Calculated properties

HSE06 predicts that La at the Hf position (La_Hf) in ordered Hf0.5Zr0.5O2 in #7 (polar orthorhombic phase, Hf and Zr in alternate (001) planes, charge +2, spin 3/2, about C1 symmetry, nucleus: Zr with 7 O at 2.03 to 2.28 Å, 7.65 Å from the atom with the most spin) (remark: a lower, rearranged state exists; the defect's images may have set the spin's place; the isotropic part is numerically unsure by about 3 MHz; the isotropic part lacks core polarization) has a ⁹¹Zr isotropic hyperfine coupling constant of -4.83 MHz.